DFT results

According to r²SCAN+rVV10, Bi2AsS2 in C2/m has an incompressibility of 38 GPa.